{"formula": "Sr2Au7Zn", "sg": "P-4m2, no. 115", "case": "neutral Sr vacancy, 30-atom cell, from the pure elements", "xc": "r²SCAN", "energy of formation [eV]": 3.60}
{"formula": "Ru2FeAl", "sg": "R-3m, no. 166", "case": "Co substitutional on Fe, 1 in 8", "xc": "PBEsol", "substitutional energy [eV]": 0.59}
{"formula": "In2Al3P5", "sg": "R3m, no. 160", "case": "(11-20) surface plane, 8.0 Å film", "xc": "HSEsol", "calculated band gap [eV]": 2.04}
{"formula": "Ca2TeF2", "sg": "I4/mmm, no. 139", "case": "La substitutional on Ca, 1 in 10", "xc": "SCAN", "remark": "doubtful: it includes the strain energy of another functional's geometry", "substitutional energy [eV]": 0.82}